DFT results

compound  system  theory  remark  q_Bader of the reacting O atom at the transition state [e]  q_Bader of the reacting Si atom at the transition state [e]  q_Bader of the reacting Al atom at the transition state [e]  q_Bader of the reacting C atom at the transition state [e]
methylated amorphous SiO2 (a model of SiOCH), with 2.8 Si-CH3 and 1.4 OH per nm²  reaction O-[C3H9Si]* + AlEt3 → O-AlEt2* + [C3H9Si]Et (AlEt3 = triethylaluminium) at a full inhibitor layer of (dimethylamino)trimethylsilane (bound by SiMe3(NMe2) + H* → SiC3H9* + C2H7N; 0.7 per nm²), 1.45 nm² cell  r²SCAN+rVV10  one patch of a glass that a learned potential made; the slab may have a lower form  -1.73  2.87  2.41  -0.69